Computed values

crystal & space group & case & functional & remark & result \\
\hline
gaseous chlorotrimethylsilane (SiMe3Cl) & - & Cl atom (bonded to Si), isolated gas-phase molecule & RPBE ΔSCF on r²SCAN+rVV10 geometries & - & Cl 2p3/2 binding energy (referenced to the vacuum level, calibrated to one measured line) 205.26 eV; Cl 2p3/2 core-level shift (CLS) from the line of Cl bound to H in gas-phase HCl -2.13 eV \\
gaseous TaCl4⁻ & - & triplet, anion of: tantalum tetrachloride & PBE0-D3(BJ)//ωB97X-D3(BJ) & the singlet is spin-contaminated, so the true gap may differ much; a ground state's spin is unsure & S–T gap E$_{singlet}$ − E$_{triplet}$ (without ZPVE) 0.15 eV \\
titanium & P6$_3$/mmc, no. 194 & randomly located carbon interstitial defects (C_i), defect-to-lattice-site ratio 6.2:100, frozen ions, orientationally averaged & LDA + Kubo-Greenwood on PBEsol geometries & not checked against measurements & residual electrical resistivity 84.4 micro-ohm cm; residual resistivity per unit defect concentration 14 μΩ cm per % of sites \\
CH$_3$C(N)NCHO adsorbed on the Cu (111) facet & - & - & rev-vdW-DF2 & this method missed its lab check & energy of formation from CH$_4$(g), NH$_3$(g), H$_2$O(g) and H$_2$(g) 4.50 eV \\
TiSi(210) surface reaction SiH$_3$I* → SiH$_2$I* + H* (Si-terminated slab, cell edges b < c < a) & - & - & optB88-vdW//rev-vdW-DF2 & not checked against measurements & Δ$_r$E for separately adsorbed species 0.03 eV \\
Zn/W co-substituted ZrO$_2$ (monoclinic, P21/c) with cation fractions of 3.12% and 3.12%, respectively & - & zero external stress, random alloy modelled by one Zr$_{30}$ZnWO$_{64}$ SQS & DFT (LDA) & not checked against measurements & calculated energy band gap (counting any defect levels) 2.32 eV \\
amorphous SiO$_2$ surface with an OH density of 4.1 nm⁻² & - & H2 adsorbed on a full inhibitor layer of pivalic acid (bound by tBuCOOH + OH* → C5H9O2* + H2O; 2.8 per nm²), surface cell area 1.45 nm², p = 10 Pa & transition-state theory on r²SCAN+rVV10 & this method missed its lab check on layers' densities and losses; one patch of a glass that a learned potential made; the slab has a lower form & common logarithm of the fraction of sites occupied by the intact molecule at equilibrium at 250 °C, disregarding reactions -7.3 \\
Y-doped polar orthorhombic (Pca2_1) Hf$_{0.5}$Zr$_{0.5}$O$_2$ with Y on 6.25% of cation sites, compensating vacancies on 1.56% and uncompensated vacancies on 1.56% of the O sites & - & cell and ions relaxed to zero stress, single Hf$_{15}$Zr$_{15}$Y$_2$O$_{62}$ SQS cell, single-domain state, 1 along the long axis, 3 along P measured from the fluorite phase & r²SCAN+rVV10 & not checked against measurements & piezoelectric coefficient d$_{33}$ -3.0 pm/V; piezoelectric coefficient d$_{31}$ -1.6 pm/V; piezoelectric coefficient d$_{32}$ -2.6 pm/V; piezoelectric coefficient d$_{15}$ -2.6 pm/V; piezoelectric coefficient d$_{24}$ 6.9 pm/V; clamped-film piezoelectric coefficient d33,f along c -4.32 pm/V \\
polar Pca2_1 Hf$_{0.5}$Zr$_{0.5}$O$_2$(001) slab between the Ti faces of two TiN(111) electrodes shorted together & - & 8 cation planes thick, ordered alloy, rock-salt TiN strained to fit the film, abrupt single-domain model, polarization counted from cubic fluorite, with 1/6 O removed for each outermost cation at its top interface, polarized toward the top interface, planes counted from the interface that the polarization points away from & r²SCAN+rVV10 & not checked against measurements & N(E$_F$) in cation plane 7 0.11 per eV per cation; N(E$_F$) in cation plane 8 0.38 per eV per cation \\
gas-phase dissociation Ga(vinyl)2 → Ga(vinyl) + C2H3 & - & - & r²SCAN-D4//ωB97X-D3(BJ) & not checked against measurements & BDE(0 K) 1.75 eV \\
O-deficient, Er-doped monoclinic HfO$_2$ (P21/c), 6.25% of cation sites holding Er and 1.56% of O sites empty for charge neutrality & - & 0% biaxial strain relative to the polar phase's (111) plane, lowest-energy orientation for this phase, one Hf$_{30}$Er$_2$O$_{63}$ SQS cell & r²SCAN+rVV10 & the monoclinic phase is strongly distorted & average Born effective charge of Er 3.88 e; average Born effective charge of Hf 5.16 e; average Born effective charge of O -2.58 e \\
gas-phase reaction [Ba(OiPr)2]2 → 2 Ba(OiPr)2 & - & - & a collision-limit estimate on PBE0-D3(BJ) & not checked against measurements & common logarithm of an upper bound on the high-pressure-limit rate constant in s⁻¹ at 200 °C -1.0; common logarithm of an upper bound on the high-pressure-limit rate constant in s⁻¹ at 300 °C 3.0; common logarithm of an upper bound on the high-pressure-limit rate constant in s⁻¹ at 400 °C 5.7 \\
gaseous Hf(OH)4 & - & name: tetrahydroxohafnium & ωB97M-V//ωB97X-D3(BJ) & - & cation energy change on optimisation from the neutral molecule's geometry -0.73 eV \\
H-passivated Si(100)-2×1 with each dimer atom bonded to one H & - & reaction MoCp2H2 → MoH(C5H5)2* + H* (opening one of the surface's Si-Si bonds; MoCp2H2 = bis(cyclopentadienyl)dihydridomolybdenum), lateral cell area: 1.18 nm² & r²SCAN+rVV10 & - & bond distance of the new Mo-Si bond in the final state 2.65 Å; bond distance of the new H-Si bond in the final state 1.49 Å \\
acid hydrolysis of the Si–Ge bond in the SiGe cluster model SiH$_2$(GeH$_3$)-GeH$_3$ by aqueous H$_3$O⁺ & - & 3 more waters included explicitly, 1 mol dm⁻³ etchant, proceeds directly with no adduct & LC-ωPBE-D3(BJ)/SMD//B3LYP-D4 & this method missed its lab check; probably too high, as the hydronium must stay beside the bond; ωB97M-V's barriers for Ge and SiGe are far above those from measured etch rates & activation free energy at 25 °C (largest rise from the reactants or any earlier minimum) 177.4 kJ/mol; log10 of the per-bond transition state theory rate in s⁻¹ at 25 °C in 1 M etchant -18.3 \\
zirconium oxide & P4$_2$/nmc, no. 137 & Ar interstitial & hybrid DFT (HSE06) & this charge state isn't settled & shortest Ar–O bond length, q = -2 2.42 Å \\